Calculated properties

formula; system; method; remark; result
dissociation of adsorbed C2H2 into 2 adsorbed CH on the Si-terminated Mo3Si(110) surface precovered with 11.8 N per nm²; A = 1.35 nm²; r2SCAN+rVV10//rev-vdW-DF2; "the same calculation in rev-vdW-DF2 missed its lab check on clean surfaces' barriers; the layer has a lower arrangement that the search missed; the surface itself rearranges; the layer rearranges into a lower form than its reference; may include a further rebuilding of the surface; any barrier to entering the layer is left out"; ETS − E(gas-phase reactant) -1.40 eV
gas-phase reaction CoCp(CO)2 + SiH(OSiH3)3 → CoH(CO)2 + Si(OSiH3)3(cyclo[CHCHCHCHCH]); "second reactant: a molecular model of a hydride; surface modeled: silica"; ωB97M-V//ωB97X-D3(BJ); -; "κ_Eckart at 100 °C for the highest TS on the triplet path 1; κ_Eckart at 200 °C for the highest TS on the triplet path 1; κ_Eckart at 300 °C for the highest TS on the triplet path 1; κ_Eckart at 400 °C for the highest TS on the triplet path 1"
zinc-blende BN; vacancy–C complex (V_B–C_B), charge -1, spin 1/2, about Cs symmetry, nucleus: N with 3 B at 1.47 to 1.48 Å, 2.75 Å from the atom with the most spin, mean of 2 alike; HSE; -; "isotropic hyperfine parameter A_iso of ¹⁴N 10.6 MHz; nitrogen-14 anisotropic hyperfine parameter (A∥ − a)/2 4.45 MHz; ¹⁴N NQCC -2.75 MHz; quadrupole asymmetry parameter 0.05; net unpaired spin inside the atomic Voronoi polyhedron 0.078 electrons; atomic s spin population ρs (PAW sphere) 0.005 electrons"
a-In-Ga-O (In:Ga = 3:1) containing an O_i defect; site whose relaxed q = 0 state is a peroxy group, bonds in Å: first O to Ga 2.07, In 2.25 and In 2.61, second O to In 2.05 and 2.19; HSE; "a learned potential made the glass; not checked against measurements, and a related check on crystals missed; the RPA puts such levels lower in energy; one site in one model; includes a lasting rearrangement of the glass"; transition level ε(0/-2) measured down from the CBM 0.58 eV